First-principles data

SnSi4C5 (P3m1) by PET-OMAD-S (machine-learned potential) => elastic constant C44 117.6 GPa